formula & system & functional & remark & result \\
\hline
Si(100)-(2×1), with one H on each dimer atom & etch step (*Si)2(*SiH)SiF + HF(g) → (*Si)(*SiH)SiF2 + *SiH (HF breaking the Si-Si back bond), 1.18 nm² cell & transition-state theory on ωB97M-V//r2SCAN+rVV10 & r2SCAN+rVV10 missed its lab check on barriers & log10 r (r in s⁻¹ per free site) from the gas phase at 1 Torr, 25 °C -19.5; log10 r (r in s⁻¹ per free site) from the gas phase at 1 Torr, 250 °C -9.8; log10 r (r in s⁻¹ per free site) from the gas phase at 1 Torr, 600 °C -4.5; log10 of the first-order rate constant in s⁻¹ for reaction of the adsorbed reactant at 25 °C -15.6; log10 of the first-order rate constant in s⁻¹ for reaction of the adsorbed reactant at 250 °C -3.6; log10 of the first-order rate constant in s⁻¹ for reaction of the adsorbed reactant at 600 °C 2.8 \\
a-InGaZnO$_{4}$ obtained at a quenching rate of 3 K ps⁻¹ & O atom (bonded to 2 In, 1 Ga and 1 Zn; to 2 In and 1 Ga without the defect; 3.92 Å from the defect) at interstitial H (charge -1; as a hydroxyl; nearest metals Zn at 2.3 Å, Zn at 2.6 Å, Zn at 2.6 Å, In at 2.7 Å and Zn at 2.9 Å) & LAK on r2SCAN geometries & such values missed their lab check; a learned potential made the glass; metals trap two of the electrons, and in HSE06 such forms are almost never as stable as charge +1; includes a lasting rearrangement of the glass & ¹⁷O C_Q 2.74 MHz \\